First-principles data

Within r²SCAN, B2 ruthenium monosilicide (strained +1.2% in shear between [001] and [110]) (remark: without LO-TO splitting) is found to have a top zone-centre optical mode of 248 cm⁻¹.